DFT results

With r2SCAN, we obtain for Ru on the Al site at the coincidence interface between Al3Sc(111) and N-terminated TaN(0001) in the WC structure (substituting on the most open Al site, one solute atom per 0.87 nm², matched at 1:4 surface cells, rotated by 0°, TaN strained by -1.6% and -1.6%) (remark: not checked against measurements; an idealized interface, with no sites tried inside the TaN) an E_seg relative to a substitutional site in bulk Al3Sc (negative if bound) of -0.22 eV. Calculations on Ti substituting for Sc at the coincidence interface of Al3Sc(111) with Ti-terminated TiN(111) (substituting for Sc 3.6 Å from the interface plane, one solute atom per 0.87 nm², matched at 1:4 surface cells, rotated by 0°, TiN strained by -3.4% and -3.4%) with r2SCAN (remark: not checked against measurements; an idealized interface, with no sites tried inside the TiN) yield an E_seg relative to a substitutional site in bulk Al3Sc (negative if bound) of 0.04 eV. With PBEsol, we obtain for Cl replacing Al at the coincidence-site interface joining the (111) face of Al3Sc to the N-terminated (000-1) face of wurtzite AlN (one solute atom per 1.16 nm², matched at 4:13 surface cells, rotated by 13.9°, AlN strained by 3.2% and 3.2%) (remark: not checked against measurements; an idealized interface, with no sites tried inside the AlN; the solute relaxes over 1 Å off that site) a solute binding energy at the most stable site relative to a substitutional site in bulk Al3Sc, negative if bound of -1.90 eV.